Calculated properties

Task: estimate the DFT (r2SCAN) result for Na2BaHfF8 (P2/m).
Answer: distance to the next valence band 0.57 eV

Task: estimate the DFT (r2SCAN) result for triclinic Bi7Ta3O18 (No. 1).
Answer: distance to the next valence band 0.07 eV

Task: estimate the r²SCAN+rVV10 result for monoclinic C4H3BrN2O (No. 14).
Answer: distance to the next valence band 0.00 eV

Q: What does DFT (r2SCAN) give for tetragonal terbium thiophosphate (No. 142)?
A: The distance to the next valence band is 0.00 eV.

Task: estimate the r²SCAN+rVV10 result for rhombohedral Ag2TeCl6 (No. 148).
Answer: distance to the next valence band 0.03 eV

Q: What does DFT (r2SCAN) give for triclinic BaAsF5 (No. 2)?
A: The distance to the next valence band is 0.00 eV.

Task: estimate the r²SCAN+rVV10 result for monoclinic C4H8N2O3 (No. 4).
Answer: distance to the next valence band 0.00 eV

Task: estimate the DFT (r2SCAN) result for orthorhombic NaPaOSe2 (No. 63).
Answer: distance to the next valence band 0.18 eV

Task: estimate the r²SCAN+rVV10 result for monoclinic Sr2TeBrCl (No. 12).
Answer: distance to the next valence band 0.08 eV

Task: estimate the DFT (r2SCAN) result for monoclinic BaYBS4 (No. 11).
Answer: distance to the next valence band 0.40 eV

Q: What does r²SCAN+rVV10 give for RbKTiCl6 (P312)?
A: The distance to the next valence band is 0.00 eV.

Q: What does DFT (r2SCAN) give for Hg7O3Cl2 (Pbcm)?
A: The distance to the next valence band is 0.00 eV.